## tetragonal Hf2Ni2PbSi [P-4m2]
PBEsol results
energy of mixing from HfNiSi and HfNiPb in the F-43m structure: 46.96 meV/atom